{"compound": "P21/c monoclinic Hf₀.₅Zr₀.₅O₂ with 3.12% La and 3.12% Gd cation-site substitution and 1.56% compensating O-site vacancies", "system": "no applied stress, one SQS realization with cell contents Hf₁₅Zr₁₅LaGdO₆₃", "method": "r²SCAN", "⟨ε^S⟩, static relative permittivity": 19.4, "lowest principal clamped static permittivity ε^S": 16.3, "second-largest principal static permittivity at constant strain": 20.4, "ε_max^S (static, largest principal value)": 21.5}
{"compound": "monoclinic HfO2", "space_group": "P21/c", "system": "La on Hf's site next to interstitial H, net spin 1 μB at charge -1 and 0 μB at charge -2, in a metastable form at charge -1", "method": "HISS + one-dimensional multiphonon theory with HSE06 coupling", "remark": "one charge is never the lowest (negative U); depends on where the coupling is taken; such values missed their lab check badly, and real capture can be far faster", "direct MPE electron capture cross section at room temperature (initial charge -1) [cm²]": 1.3e-19}
{"compound": "a-InGaZnO₄ with an OH site density of 6.9 sites/nm²", "system": "reaction HfCl4 → HfCl3* + Cl* at a full inhibitor layer of (dimethylamino)trimethylsilane (bound by SiMe3(NMe2) + H* → SiC3H9* + C2H7N; 3.4 per nm²), 1.16 nm² surface unit cell", "method": "r2SCAN+rVV10", "remark": "not checked against measurements; from a constrained structure, not a true saddle; one patch of a glass that a learned potential made; the slab has a lower form", "ETS relative to the separated reactants [eV]": 1.04, "energy barrier with respect to the adsorbed state [eV]": 1.42, "transition-state energy difference between the inhibited and uninhibited surfaces (inhibited − uninhibited, each at its best site) [eV]": 2.88}
{"compound": "MoP (molybdenum phosphide)", "space_group": "P-6m2, hexagonal", "system": "freestanding 0.95-nm-diameter nanowire oriented along the [2-1-10] direction, longitudinal transport at 300 K, one 16-atom Mo₈P₈ unit per period", "method": "RPBE on rescaled r2SCAN geometries", "remark": "not checked against measurements", "ballistic Landauer conductance [G₀]": 5.14, "ballistic electrical conductance divided by cross-section area [×10¹⁵ S/m²]": 0.552, "ballistic conductance per unit area relative to bulk": 0.913, "ratio of electrical conductivity to that of the bulk for a common constant relaxation time": 0.434, "G↑/(G↑ + G↓) in the ballistic limit (↑ = majority spin) [%]": 51}
{"compound": "the gas-phase dissociation PFCl2⁻ → PCl2⁻ + F", "method": "ωB97M-V//ωB97X-D3(BJ)", "remark": "not checked against measurements", "0 K dissociation energy [eV]": 4.50}
{"compound": "gas-phase dissociative electron attachment e⁻ + NiCl2(cod) → NiCl(cod) + Cl⁻", "system": "cod: 1,5-cyclooctadiene", "method": "B2GP-PLYP-D3(BJ)//ωB97X-D3(BJ)", "remark": "not checked against measurements", "minimum energy thermochemically required for the reaction at 0 K [eV]": -1.46}
{"compound": "M-phase (P21/c) Hf₀.₅Zr₀.₅O₂ (010) film with 6 layers of metal ions and vacuum on both sides", "system": "hafnium and zirconium occupying alternate planes, 2 NH₃ added to each face of the 27 Å² cell", "method": "r2SCAN+rVV10", "remark": "not checked against measurements; sensitive to the arrangement of H", "out-of-plane distance between metal-ion layers 1 and 2, numbered from the termination with the higher vacuum level [Å]": 2.605, "out-of-plane distance between metal-ion layers 2 and 3, numbered from the termination with the higher vacuum level [Å]": 2.611, "out-of-plane distance between metal-ion layers 3 and 4, numbered from the termination with the higher vacuum level [Å]": 2.601, "out-of-plane distance between metal-ion layers 4 and 5, numbered from the termination with the higher vacuum level [Å]": 2.609, "out-of-plane distance between metal-ion layers 5 and 6, numbered from the termination with the higher vacuum level [Å]": 2.605}
{"compound": "non-crystalline In-Ga oxide of metal composition In:Ga = 1:1", "system": "O atom (neighbours Ga at 1.92 Å (which has 4 O), In at 2.12 Å (5 O), In at 2.15 Å (5 O); 2.53 Å from the defect) at an O vacancy (charge 0; the missing O was bonded to 3 Ga; nearest metals Ga at 1.5 Å, Ga at 1.7 Å, Ga at 2.5 Å, In at 3.0 Å and Ga at 3.3 Å)", "method": "LAK with a full core hole on r2SCAN geometries", "remark": "such values missed their lab check; a learned potential made the glass", "O K-edge XAS onset shift vs. the same atom in the defect-free structure [eV]": 0.06, "O K-edge XAS spectral centroid relative to that of the same atom in the absence of the defect [eV]": -0.04}